Task: estimate the PBE0-D3(BJ) result for the gas-phase reaction Hf(NEt2)4 + NH3 → Hf(NH2)(NEt2)3 + HNEt2 (remark: not checked against measurements; the barrier from the reactants' complex may be much higher).
Answer: enthalpy of activation at 298 K (one step, relative to separated reactants) 10.9 kJ/mol and single-step activation entropy from isolated reactants at T = 298 K, p = 1 bar -168 J/(mol K)

Task: estimate the ωB97M-V//ωB97X-D3(BJ) result for the bimolecular gas-phase exchange Ir(CH₂CHCH₂)(CO)₃ + SiH₂Cl₂ → IrCl(CO)₃ + SiH₂ClCH₂CHCH₂ (remark: not checked against measurements; part of the path wasn't followed, so the barrier may be higher).
Answer: enthalpic barrier at 298 K from infinitely separated reactants along the singlet reaction path 103.1 kJ/mol

Q: What does r2SCAN-D4//PBE0-D3(BJ) give for the gas-phase reaction IrBr3 + NH3 → IrBr2(NH2) + HBr (remark: not checked against measurements; the saddle lies below the separated products; a ground state's spin is unsure; the products need a change of spin; the barrier from the reactants' complex may be much higher)?
A: The enthalpy of activation at 298 K (one step, relative to separated reactants) is 24.4 kJ/mol.

Q: What does ωB97M(2)//PBE0-D3(BJ) give for the gas-phase reaction Ti(NMe2)3(NEt2) → Ti(NHEt)(NMe2)3 + C2H4 (remark: not checked against measurements)?
A: The Δ‡H at 298 K (one step) is 267.6 kJ/mol.

Task: estimate the PBE0-D3(BJ) result for the gas-phase reaction BH2(OtBu) → BH + tBuOH (remark: not checked against measurements; the saddle lies below the separated products).
Answer: Δ‡H at 298 K (one step) 440.2 kJ/mol and one-step entropy change on activation at 298 K and 1 bar 14 J/(mol K)

Task: estimate the r2SCAN-D4//ωB97X-D3(BJ) result for the gas-phase abstraction WCl6 + CH3 → WCl5 + CH3Cl (remark: the same calculation in ωB97M-V missed its lab check on activation energies; strong spin-orbit coupling is left out).
Answer: activation enthalpy at 298 K relative to the separated reactants on the doublet surface -12.5 kJ/mol

Q: What does PBE0-D3(BJ) give for the gas-phase reaction AsH2(OMe) → AsH3 + HCHO (remark: not checked against measurements)?
A: The Δ‡H at 298 K (one step) is 279.4 kJ/mol and the one-step entropy change on activation at 298 K and 1 bar is -2 J/(mol K).

Task: estimate the PW6B95-D3(BJ)//ωB97X-D3(BJ) result for the gas-phase reaction C6H5NH2 + SiH(NH2)3 → H2 + Si(NH2)3(NHC6H5) (second reactant: a molecular model of a hydride on nitride; surface modeled: silicon nitride) (remark: not checked against measurements).
Answer: enthalpic barrier at 298 K from infinitely separated reactants along the singlet reaction path 137.9 kJ/mol